Calculated properties

Q: What does r²SCAN+rVV10 give for a surface O atom (bonded to 2 Hf, and to S of the adsorbate; accepting an H bond from O; 2.1 Å below the adsorbate-free surface's top heavy atom) beside adsorbed atomic S on am-HfO2 with a surface OH concentration of 6.7 per nm² (surface concentration Γ = 0.84 nm⁻²) (remark: one small patch, and a learned potential made the glass; a bond of the surface opens)?
A: The shortest O-Hf bond distance is 2.17 Å, the length of the longest oxygen–hafnium bond is 2.25 Å, the O(surface)-S(adsorbate) bond distance is 1.74 Å and the H-bond distance as acceptor, measured to the H on the donor O is 1.88 Å.